Crystal; Case; Theory; Remark; Result
thermal ALD of iridium from (ethylcyclopentadienyl)(1,3-cyclohexadiene)iridium(I) and N2O on Ir(111); doses: 10 Pa for 2 s then 100 Pa for 10 s, with 5 s purges, chd: 1,3-cyclohexadiene; a mean-field microkinetic model on optB88-vdW//rev-vdW-DF2 (worse than guessing on published processes); "this model missed its lab check; the model has no sink for the precursor's carbon, so any that stays limits growth"; minimum temperature of the ALD window, scanned from 50 to 400 °C 325 °C
RuCpEt(CO)2 adsorbed on bare monoclinic WO3(001); undissociated, 0.92 molecules/nm²; ωB97M-V//r2SCAN+rVV10; not checked against measurements; binding energy to the surface (negative if bound) -1.01 eV
SiH3I in the solid state; P21/c molecular crystal with 4 formula units in the primitive unit cell; rev-vdW-DF2; -; "average Si–I bond length 2.498 Å; shortest non-bonded I...Si distance between molecules 3.72 Å; shortest non-bonded I...H distance between molecules 3.06 Å; shortest intermolecular Si···Si distance 4.24 Å"
CF3C(O)CC(CF3)O* on Cu(111); -; rev-vdW-DF2; this method missed its lab check; formation energy w.r.t. H2O(g) + CH4(g) + HF(g) + H2(g) 9.95 eV